When an O atom (in ClMoO2; bonded to Mo, and to Zn of the surface) of the adsorbed product of the step O-H* + MoO2Cl2 → O-MoO2Cl* + HCl on hydroxylated wurtzite ZnO(0001) (5.6 bridging OH/nm²) (surface coverage 0.92 nm⁻²) is calculated with r2SCAN ΔSCF on r2SCAN+rVV10 geometries (remark: its lab check passed, but had no case like this; the slab has an unscreened polarization field; the product may have lower forms; less sure, as electrons probably drifted into a level that the hole pulls down), the final-state (screening) part of the O 1s shift (relative to the substrate's own line) is -0.06 eV.